* Rh6Al2B (Fm-3m, cubic): DFT-PBEsol formation energy -0.5 eV per atom
* Pb5S4Te (C2/m, monoclinic): PET-OMAD-S (machine-learned potential) formation energy -0.5 eV per atom
* ZnAl4Si (I41/amd): SevenNet-0 (machine-learned potential) formation energy 0.0 eV per atom
* KH2N (P2_1/m, monoclinic): DFT-r2SCAN formation energy -0.4 eV per atom; vs measured: formation enthalpy -130 kJ/mol
* Sc2InAl2N5 (R3m): SOGGA formation energy -1.2 eV per atom
* Hg6S5Se (P3m1, trigonal): DFT-HSE06 (remark: doubtful: it includes the strain energy of another functional's geometry) formation energy -0.2 eV per atom
* Sc5Cr (Cmmm, orthorhombic): DFT-r2SCAN (remark: not the ground state) formation energy 0.1 eV per atom
* K2PbSe2O8 (R-3m, rhombohedral): r2SCAN+rVV10 formation energy -1.4 eV per atom
* ScHf2Cu3 (P4/mmm, tetragonal): DFT-PBEsol formation energy -0.1 eV per atom
* Zr4Se3S (I4mm, tetragonal): optB88-vdW (remark: doubtful: it includes the strain energy of another functional's geometry) formation energy -1.4 eV per atom
* Cd4STeSe2 (Pc, monoclinic): DFT-PBEsol formation energy -0.5 eV per atom
* NaCaCdInBr6 (R3, rhombohedral): r2SCAN+rVV10 formation energy -1.6 eV per atom
* BeCd3Te3S (Cm): r2SCAN+D3(BJ)-ATM (remark: doubtful: it includes the strain energy of another functional's geometry) formation energy -0.6 eV per atom
* SrAl2Po4 (I422, tetragonal): DFT-PBEsol formation energy -0.5 eV per atom
* Ta2Ru3Al (Cmmm, orthorhombic): optB88-vdW formation energy -0.5 eV per atom
* GaInAsBi (P3m1, trigonal): PET-OMat-S (machine-learned potential) formation energy -0.1 eV per atom
* NbIrCuAl (F-43m, cubic): DFT (LDA) formation energy -0.5 eV per atom
* WCo2 (Fd-3m, cubic): SevenNet-0 (machine-learned potential) formation energy -0.1 eV per atom
* Ba2MgF6 (I4/mmm, tetragonal): PBEsol+D3 (remark: doubtful: it includes the strain energy of another functional's geometry) formation energy -3.8 eV per atom
* TaPdRhAl (I4/mmm, tetragonal): PET-OMAD-S (machine-learned potential) formation energy -0.7 eV per atom
* NaVOBr3Cl (P1, triclinic): DFT-r2SCAN (remark: doubtful: it includes the strain energy of another functional's geometry) formation energy -1.6 eV per atom
* stannite Cu2HgGeTe4: r2SCAN+D3(BJ) (remark: doubtful: it includes the strain energy of another functional's geometry) formation energy -0.1 eV per atom
* RhPt2Mg3 (P4/mmm, tetragonal): optB88-vdW formation energy -0.8 eV per atom
* Pb5S3Se2 (R-3m): WC formation energy -0.7 eV per atom